DFT results

the Langmuir–Hinshelwood step cyclo[CH(O)CH2CHCHCHCH](a) + O(a) → cyclo[CH(O)CHCHCHCHCH](a) + OH(a) over Rh(111) was studied in harmonic transition-state theory on rev-vdW-DF2 (remark: this method missed its lab check on barriers; a lower path, on which other bonds change too, may exist), where its base-10 logarithm of the per-site forward rate constant in s⁻¹ at 200 °C and unit coverages equals 1.3, its base-10 logarithm of the per-site forward rate constant in s⁻¹ at 300 °C and unit coverages equals 3.4, its base-10 logarithm of the per-site forward rate constant in s⁻¹ at 400 °C and unit coverages equals 4.9 and its common logarithm of the rate constant of the back reaction in s⁻¹ per site, at 300 °C and unit coverages equals 0.3. Within harmonic transition-state theory on rev-vdW-DF2, SiCl4(ads) → SiCl3(ads) + Cl(ads) on the W(110) surface (remark: this method missed its lab check on barriers; the saddle is mainly another motion than the bond's breaking) is found to have a decadic logarithm of the forward rate coefficient in s⁻¹ at 200 °C of 11.7, a decadic logarithm of the forward rate coefficient in s⁻¹ at 300 °C of 11.8, a decadic logarithm of the forward rate coefficient in s⁻¹ at 400 °C of 11.9, a common logarithm of the rate constant of the back reaction in s⁻¹ per site, at 300 °C and unit coverages of -11.3 and a log10 of the reaction probability per gas-surface collision at 300 °C of -0.1. the C2H5* → C2H4* + H* step on the Si-terminated RhSi(011) slab (MnP prototype, axes b < a < c) was studied in harmonic transition-state theory on optB88-vdW//rev-vdW-DF2 (remark: the same calculation in rev-vdW-DF2 missed its lab check on barriers), where its decadic logarithm of the forward rate coefficient in s⁻¹ at 200 °C equals -1.1, its decadic logarithm of the forward rate coefficient in s⁻¹ at 300 °C equals 1.2, its decadic logarithm of the forward rate coefficient in s⁻¹ at 400 °C equals 2.9 and its common logarithm of the rate constant of the back reaction in s⁻¹ per site, at 300 °C and unit coverages equals 6.1. the reaction SiCl2F2* → SiCl2F* + F* on Si-terminated C54-TiSi2(111) was studied in harmonic transition-state theory on r²SCAN+rVV10//rev-vdW-DF2 (remark: the same calculation in rev-vdW-DF2 missed its lab check on barriers; DFT didn't follow the whole path), where its decadic logarithm of the forward rate coefficient in s⁻¹ at 200 °C equals 4.2, its decadic logarithm of the forward rate coefficient in s⁻¹ at 300 °C equals 5.5, its decadic logarithm of the forward rate coefficient in s⁻¹ at 400 °C equals 6.5, its common logarithm of the rate constant of the back reaction in s⁻¹ per site, at 300 °C and unit coverages equals 4.3 and its log10 of the reaction probability per gas-surface collision at 300 °C equals -8.0. Within harmonic transition-state theory on r²SCAN+rVV10//rev-vdW-DF2, the elementary step *SiH3N(C(CH3)(NCH3))(CH3) → *SiH2N(C(CH3)(NCH3))(CH3) + *H over CoSi2(111) (Si-terminated) (remark: the same calculation in rev-vdW-DF2 missed its lab check on barriers; the saddle is mainly another motion than the bond's breaking) is found to have a decadic logarithm of the forward rate coefficient in s⁻¹ at 200 °C of 7.8, a decadic logarithm of the forward rate coefficient in s⁻¹ at 300 °C of 8.6, a decadic logarithm of the forward rate coefficient in s⁻¹ at 400 °C of 9.1, a common logarithm of the rate constant of the back reaction in s⁻¹ per site, at 300 °C and unit coverages of -7.4 and a log10 of the reaction probability per gas-surface collision at 300 °C of -0.4. the dissociation of adsorbed SiCl3N(C(CH3)(NCH(CH3)2))(CH(CH3)2) into adsorbed iPr-amd and adsorbed SiCl3 on Co/Si-terminated CoSi(100) (iPr-amd: N,N'-diisopropylacetamidinate) was studied in harmonic transition-state theory on rev-vdW-DF2 (remark: this method missed its lab check on barriers; a lower, chelated state may have been missed; only an estimate, as no saddle converged; further bonds break past the saddle), where its decadic logarithm of the forward rate coefficient in s⁻¹ at 200 °C equals 4.5, its decadic logarithm of the forward rate coefficient in s⁻¹ at 300 °C equals 5.7 and its decadic logarithm of the forward rate coefficient in s⁻¹ at 400 °C equals 6.5. CH3C(CH2)NC(CH3)NC(CH2)CH3* → CH3C(CH2)NC(CH3)NCCH3* + CH2* on Ni-terminated δ-Ni2Si(100) (b < a < c) was studied in harmonic transition-state theory on rev-vdW-DF2 (remark: this method missed its lab check on barriers), where its decadic logarithm of the forward rate coefficient in s⁻¹ at 200 °C equals -3.2, its decadic logarithm of the forward rate coefficient in s⁻¹ at 300 °C equals -0.3, its decadic logarithm of the forward rate coefficient in s⁻¹ at 400 °C equals 1.8 and its common logarithm of the rate constant of the back reaction in s⁻¹ per site, at 300 °C and unit coverages equals 9.1. the formation of SiH3SiH2* and HCl* from Si2H6* and Cl* on the silicon-terminated TiSi(210) surface (indexed with b < c < a) was studied in harmonic transition-state theory on RPBE//rev-vdW-DF2 (remark: an adsorbate has partly split; the barrier may be too low, as DFT didn't follow the whole path; the barrier may be far too high, as the path may not begin at the reactant's lowest pose), where its base-10 logarithm of the per-site forward rate constant in s⁻¹ at 200 °C and unit coverages equals -6.8, its base-10 logarithm of the per-site forward rate constant in s⁻¹ at 300 °C and unit coverages equals -3.2 and its base-10 logarithm of the per-site forward rate constant in s⁻¹ at 400 °C and unit coverages equals -0.6. the reaction AlFI* → AlI* + F* on Al/Ir-terminated IrAl(110) was studied in harmonic transition-state theory on r²SCAN+rVV10//rev-vdW-DF2 (remark: the same calculation in rev-vdW-DF2 missed its lab check on barriers), where its decadic logarithm of the forward rate coefficient in s⁻¹ at 200 °C equals 0.7, its decadic logarithm of the forward rate coefficient in s⁻¹ at 300 °C equals 2.7, its decadic logarithm of the forward rate coefficient in s⁻¹ at 400 °C equals 4.1 and its common logarithm of the rate constant of the back reaction in s⁻¹ per site, at 300 °C and unit coverages equals 11.5. Within harmonic transition-state theory on optB88-vdW//rev-vdW-DF2, the reaction Ni(Me-amd)2* → Ni(Me-amd)* + Me-amd* on Ni/Si-terminated NiSi(111) (Me-amd: N,N'-dimethylacetamidinate) (remark: the same calculation in rev-vdW-DF2 missed its lab check on barriers) is found to have a decadic logarithm of the forward rate coefficient in s⁻¹ at 200 °C of 10.6, a decadic logarithm of the forward rate coefficient in s⁻¹ at 300 °C of 11.0, a decadic logarithm of the forward rate coefficient in s⁻¹ at 400 °C of 11.3, a common logarithm of the rate constant of the back reaction in s⁻¹ per site, at 300 °C and unit coverages of 0.5 and a log10 of the reaction probability per gas-surface collision at 300 °C of 0.0. CHCHCCHCHC(ads) → CCHCHC(ads) + C2H2(ads) on Co(0001) was studied in harmonic transition-state theory on RPBE//rev-vdW-DF2, where its decadic logarithm of the forward rate coefficient in s⁻¹ at 200 °C equals 4.1, its decadic logarithm of the forward rate coefficient in s⁻¹ at 300 °C equals 5.6, its decadic logarithm of the forward rate coefficient in s⁻¹ at 400 °C equals 6.8 and its common logarithm of the rate constant of the back reaction in s⁻¹ per site, at 300 °C and unit coverages equals 2.8. Within harmonic transition-state theory on r²SCAN+rVV10//rev-vdW-DF2, the reaction IrO(MeCp)* → Ir(MeCp)* + O* on Ir(111) (remark: the same calculation in rev-vdW-DF2 missed its lab check on barriers) is found to have a decadic logarithm of the forward rate coefficient in s⁻¹ at 200 °C of 8.0, a decadic logarithm of the forward rate coefficient in s⁻¹ at 300 °C of 9.1, a decadic logarithm of the forward rate coefficient in s⁻¹ at 400 °C of 9.9 and a common logarithm of the rate constant of the back reaction in s⁻¹ per site, at 300 °C and unit coverages of 5.2. the elementary step CH2C(C)NCHC* + O* → CHC(C)NCHC* + OH* on Ni(111) was studied in harmonic transition-state theory on RPBE//rev-vdW-DF2, where its base-10 logarithm of the per-site forward rate constant in s⁻¹ at 200 °C and unit coverages equals 0.1, its base-10 logarithm of the per-site forward rate constant in s⁻¹ at 300 °C and unit coverages equals 2.4, its base-10 logarithm of the per-site forward rate constant in s⁻¹ at 400 °C and unit coverages equals 4.0 and its common logarithm of the rate constant of the back reaction in s⁻¹ per site, at 300 °C and unit coverages equals 5.0. the reaction of adsorbed AlCl with adsorbed H to form adsorbed Al and adsorbed HCl on Ru(0001) was studied in harmonic transition-state theory on rev-vdW-DF2 (remark: this method missed its lab check on barriers; no saddle was found on the path), where its base-10 logarithm of the per-site forward rate constant in s⁻¹ at 200 °C and unit coverages equals -9.3, its base-10 logarithm of the per-site forward rate constant in s⁻¹ at 300 °C and unit coverages equals -5.1, its base-10 logarithm of the per-site forward rate constant in s⁻¹ at 400 °C and unit coverages equals -2.1 and its common logarithm of the rate constant of the back reaction in s⁻¹ per site, at 300 °C and unit coverages equals 12.7. Within harmonic transition-state theory on RPBE//rev-vdW-DF2, the elementary step *Al(CH3)3 + *MoO2Cl2 → *Al(CH3)3Cl + *MoO2Cl on the Mo(110) surface (remark: only an estimate, as no saddle converged) is found to have a base-10 logarithm of the per-site forward rate constant in s⁻¹ at 200 °C and unit coverages of 2.6, a base-10 logarithm of the per-site forward rate constant in s⁻¹ at 300 °C and unit coverages of 4.4 and a base-10 logarithm of the per-site forward rate constant in s⁻¹ at 400 °C and unit coverages of 5.7. Within harmonic transition-state theory on r²SCAN+rVV10//rev-vdW-DF2, CH3N(CH3)CH2C(CH2)O(ads) → CH3N(CH3)CHC(CH2)O(ads) + H(ads) on the Cu(111) surface (remark: the same calculation in rev-vdW-DF2 missed its lab check on barriers) is found to have a decadic logarithm of the forward rate coefficient in s⁻¹ at 200 °C of 4.7, a decadic logarithm of the forward rate coefficient in s⁻¹ at 300 °C of 6.4, a decadic logarithm of the forward rate coefficient in s⁻¹ at 400 °C of 7.6 and a common logarithm of the rate constant of the back reaction in s⁻¹ per site, at 300 °C and unit coverages of 8.4. dissociation of adsorbed TaCl2 into TaCl* and Cl* on Si-terminated TaSi2(10-12) was studied in harmonic transition-state theory on r²SCAN+rVV10//rev-vdW-DF2 (remark: the same calculation in rev-vdW-DF2 missed its lab check on barriers), where its decadic logarithm of the forward rate coefficient in s⁻¹ at 200 °C equals 10.5, its decadic logarithm of the forward rate coefficient in s⁻¹ at 300 °C equals 10.8, its decadic logarithm of the forward rate coefficient in s⁻¹ at 400 °C equals 11.1 and its common logarithm of the rate constant of the back reaction in s⁻¹ per site, at 300 °C and unit coverages equals 9.0. the reaction Al(C2H5)(Cp)* → Al(Cp)* + C2H5* on Al/Ni-terminated NiAl(110) was studied in harmonic transition-state theory on optB88-vdW//rev-vdW-DF2 (remark: the same calculation in rev-vdW-DF2 missed its lab check on barriers), where its decadic logarithm of the forward rate coefficient in s⁻¹ at 200 °C equals 8.1, its decadic logarithm of the forward rate coefficient in s⁻¹ at 300 °C equals 8.7, its decadic logarithm of the forward rate coefficient in s⁻¹ at 400 °C equals 9.2 and its common logarithm of the rate constant of the back reaction in s⁻¹ per site, at 300 °C and unit coverages equals 8.9. the reaction SiFI2* → SiI2* + F* on Ru/Si-terminated CsCl-type RuSi(110) was studied in harmonic transition-state theory on rev-vdW-DF2 (remark: this method missed its lab check on barriers), where its decadic logarithm of the forward rate coefficient in s⁻¹ at 200 °C equals -1.7, its decadic logarithm of the forward rate coefficient in s⁻¹ at 300 °C equals 0.8, its decadic logarithm of the forward rate coefficient in s⁻¹ at 400 °C equals 2.5 and its common logarithm of the rate constant of the back reaction in s⁻¹ per site, at 300 °C and unit coverages equals 9.9. the reaction Si3H8* → SiH3SiH2SiH2* + H* on Si-terminated ZrSi2(021) (axes c < a < b) was studied in harmonic transition-state theory on r²SCAN+rVV10//rev-vdW-DF2 (remark: the same calculation in rev-vdW-DF2 missed its lab check on barriers; a pose with a barely broken bond is lower), where its decadic logarithm of the forward rate coefficient in s⁻¹ at 200 °C equals 11.7, its decadic logarithm of the forward rate coefficient in s⁻¹ at 300 °C equals 11.9 and its decadic logarithm of the forward rate coefficient in s⁻¹ at 400 °C equals 12.0. the conversion of adsorbed MoO(NH)Cl to adsorbed MoO(HCl)N on Mo/N-terminated β-Mo2N(001) was studied in harmonic transition-state theory on RPBE//rev-vdW-DF2, where its decadic logarithm of the forward rate coefficient in s⁻¹ at 200 °C equals -11.4, its decadic logarithm of the forward rate coefficient in s⁻¹ at 300 °C equals -6.9, its decadic logarithm of the forward rate coefficient in s⁻¹ at 400 °C equals -3.8 and its decadic logarithm of the backward rate coefficient in s⁻¹ at 300 °C equals 8.9. Within harmonic transition-state theory on rev-vdW-DF2, HCl_ads + O_ads -> OH_ads + Cl_ads on RhAl(110) (mixed Al/Rh-terminated) (remark: this method missed its lab check on barriers; no saddle, as the path falls straight to the products) is found to have a base-10 logarithm of the per-site forward rate constant in s⁻¹ at 200 °C and unit coverages of 12.3, a base-10 logarithm of the per-site forward rate constant in s⁻¹ at 300 °C and unit coverages of 12.2, a base-10 logarithm of the per-site forward rate constant in s⁻¹ at 400 °C and unit coverages of 12.1 and a common logarithm of the rate constant of the back reaction in s⁻¹ per site, at 300 °C and unit coverages of 4.4. the reaction Mo(CO)* → Mo* + CO* on Si-terminated hexagonal MoSi2(10-11) was studied in harmonic transition-state theory on r²SCAN+rVV10//rev-vdW-DF2 (remark: the same calculation in rev-vdW-DF2 missed its lab check on barriers; an earlier saddle may be higher), where its decadic logarithm of the forward rate coefficient in s⁻¹ at 200 °C equals -1.3, its decadic logarithm of the forward rate coefficient in s⁻¹ at 300 °C equals 1.1, its decadic logarithm of the forward rate coefficient in s⁻¹ at 400 °C equals 2.8 and its common logarithm of the rate constant of the back reaction in s⁻¹ per site, at 300 °C and unit coverages equals 5.2. dissociation of adsorbed TaI2 into TaI* and I* on Al-terminated Al3Ta(110) was studied in harmonic transition-state theory on rev-vdW-DF2 (remark: this method missed its lab check on barriers), where its decadic logarithm of the forward rate coefficient in s⁻¹ at 200 °C equals 4.9, its decadic logarithm of the forward rate coefficient in s⁻¹ at 300 °C equals 6.2, its decadic logarithm of the forward rate coefficient in s⁻¹ at 400 °C equals 7.1 and its common logarithm of the rate constant of the back reaction in s⁻¹ per site, at 300 °C and unit coverages equals 10.7.